Computed values

1. tetragonal Cd2 In1 Pd2 [P4/mbm]: PET-OMAD, Reuss's bound at 300 K (on a structure that the potential relaxed and DFT didn't) Reuss bulk modulus at 300 K by a learned potential 52 GPa
2. cubic Ca1 Zn1 [Pm-3m]: PET-OMAD, Reuss's bound at 300 K, on a structure that the potential relaxed and DFT didn't Reuss bulk modulus at 300 K by a learned potential 34.9 GPa